Simulation summary

BAl₃N₂As₂ [P3m1] by DFT-LDA => energy of formation -0.10 eV per atom
Cd3HgSSe2Te [Cm] by r2SCAN meta-GGA => volume 29.5 Å³ per atom
InAl₂As₂Sb [Cm] by HSE06 hybrid DFT => energy of formation -0.39 eV per atom
Bi5SbWO12 [P1], +4.5% biaxial strain in the (010) plane by r2SCAN meta-GGA => lowest optical phonon at the zone centre (negative if imaginary) 52.95 cm⁻¹, mean electronic relative permittivity 5.371, long-wavelength refractive index (mean over directions) 2.318
In₂Al₃As₃P₂ [R3m], biaxially strained by +0.5% in the (0001) plane by DFT (PBEsol) => theoretical smallest direct gap 1.260 eV
Zn₂C [P6₃/mmc] by r2SCAN meta-GGA => energy of formation 0.89 eV per atom
Zr2InN [P63/mmc] by WC => density of states within about 0.2 eV of the Fermi level 0.413 states/eV per atom
SnHg₂ZnTe₄ [R3m] by PET-OMat-S (machine-learned potential) => energy of formation -0.19 eV per atom
HfPtNiCu [Pmmm] by DFT (PBEsol) (remark: without LO-TO splitting) => top optical phonon 221 cm⁻¹
NbRu₂Zn [Fm3̄m], under 10 GPa pressure by PET-MAD-S 1.6 (machine-learned potential) => lowest optical phonon at the zone centre (negative if imaginary) 207.2 cm⁻¹
Y₄Se₃S [Pm3̄m] by DFT-LDA (remark: doubtful: the k-mesh, or the interpolation on it, may be too coarse) => density of states within about 0.2 eV of the Fermi level 0.420 states/eV per atom
CsZn₂BO₃Cl₂ [R32] by DFT-LDA => energy of formation -2.03 eV per atom